Simulation summary

| compound | system | theory | remark | result |
|---|---|---|---|---|
| 4H-CSi | Mg replacing Si next to B replacing C (MgSi–BC), on the quasi-cubic site of C and the quasi-cubic site of Si, net spin 1 μB at charge -2 and 0 μB at charge -3 | DD-r²SCAN | the pair isn't bound at some charges; such values missed their lab check | relaxation energy (charge -2, from the geometry of charge -3) 0.38 eV; Huang Rhys factor (charge -2, from the geometry of charge -3) 5.0; effective phonon energy (charge -2, along the -2/-3 configuration coordinate) 68 meV; relaxation energy (charge -3, from the geometry of charge -2) 0.37 eV; Huang Rhys factor (charge -3, from the geometry of charge -2) 4.8; effective phonon energy (charge -3, along the -2/-3 configuration coordinate) 69 meV |
| glassy Hf2Si2O5N2 | one Ar atom, at one cell's lowest site, centred 2.61 Å from the nearest atom of the undisturbed glass, closest contact Ar to O 2.81 Å | rev-vdW-DF2 on r²SCAN+rVV10 geometries | not checked against measurements; a learned potential made the glass | solution energy (from the free gas, negative if bound) 0.31 eV |
| bare Ge(100), with buckled dimers (p(2×2)) | band of the antisymmetric C-H stretch of CH3 bonded to N (the higher in wavenumber of 2 such; 6 modes per cell) at the reacting site after the step Hf(NEtMe)4 → Hf(NEtMe)3* + NEtMe*, 1.3 nm² cell | PBEsol | not checked against measurements; another conformer than in r2SCAN+rVV10; the product may have lower forms; rough, from few k-points | infrared intensity (per cell, summed over both in-plane directions) 69 km/mol |
| gaseous NHiPr | name: isopropylaminyl radical | G0W0@ωB97X-D3(BJ)//ωB97X-D3(BJ) | not checked against measurements | binding energy of occupied level 13 (counted from the highest, with levels of like energy grouped) 24.2 eV; binding energy of occupied level 14 (counted from the highest, with levels of like energy grouped) 27.3 eV; binding energy of occupied level 15 (counted from the highest, with levels of like energy grouped) 28.1 eV |
| bare m-HfO2(-111) surface | ligand transfer O* + WOF4 → O-WOF3* + F*, which hands F to a top Hf atom (originally bonded to 6 O), 1.31 nm² cell | r²SCAN+rVV10 | - | length of the new F-Hf bond in the product 1.91 Å; length of the new W-O bond in the product 1.82 Å |
| monoclinic O2Zr | Y replacing Zr next to La replacing Zr (YZr–LaZr), charge -1, spin 1/2, about C1 symmetry, nucleus: Zr with 7 O at 2.04 to 2.34 Å, 4.02 Å from the atom with the most spin | PBEsol on HSE06 geometries | this charge is never the stable one; the isotropic part lacks core polarization | axial ⁹¹Zr hyperfine coupling b (A∥ = a + 2b) -4.23 MHz |
| zincblende GaP | Pd replacing Ga (PdGa), net spin 3 μB at charge 0 and 2 μB at charge -1 | HSE06 | the spin is unsure; from an extrapolated curve; such barriers missed their lab check, and real ones can be far lower | classical capture barrier from the configuration-coordinate curves (hole capture at charge -1) 0.44 eV |
| low-cristobalite SiO2(101) with 4.9 single silanol groups per square nanometre | reaction O-AlMeCl* + OH → O-AlCl(OH)* + Me (ligand's substitution by a radical; following O-H* + AlMe2Cl → O-AlMeCl* + CH4; the grafted Al is bonded to one O and one OH of the surface), 1.63 nm² cell | ωB97M-V//r²SCAN+rVV10 | not checked against measurements | reaction energy (from the separated reactants to the separated products) -1.87 eV; reaction energy (from the separated reactants to the separated products, at the best site found) -2.06 eV; reaction energy (from the separated reactants to the adsorbed products, before desorption) -1.99 eV; desorption energy of the gaseous product 0.12 eV |
| amorphous InGaZnO4 with 6.9 OH per nm² | band of the antisymmetric Si-Cl stretch of Cl bonded to Si (3 modes per cell) at the reacting site before the step O-H* + O-Si(SiCl3)Cl2* → (O)2Si(SiCl3)Cl* + HCl (earlier: Si2Cl6 binds at O-H and loses Cl as HCl; SiCl3 = trichlorosilyl), 1.2 nm² cell | PBEsol | not checked against measurements; one small patch, and a learned potential made the glass | infrared intensity (per cell, field normal to the surface) 120 km/mol |
| gaseous Ta(O)H(OiPr)2 | name: hydridodiisopropoxooxotantalum | binary-encounter-Bethe (BEB) theory on G0W0 levels//ωB97X-D3(BJ) | not checked against measurements | peak total electron-impact ionization cross section 27.0 Å²; electron energy at the peak of the ionization cross section 79 eV |
| amorphous In-Zn-O with In:Zn = 1:5 | Zn atom (bonded to 4 O at 1.93 to 2.01 Å), defect-free, quenched sample 3 | r²SCAN with semicore states | such values missed their lab check; a learned potential made the glass | quadrupole coupling C_Q of ⁶⁷Zn 21.8 MHz |
| amorphous In-Ga-Zn oxide (In:Ga:Zn = 4:1:1) | In atom (bonded to 5 O at 2.06 to 2.41 Å), defect-free, quenched sample 5 | r²SCAN with semicore states | such values missed their lab check, which had only other elements; a learned potential made the glass; the sign means little, as η is near 1 | quadrupole coupling C_Q of ¹¹⁵In 220 MHz |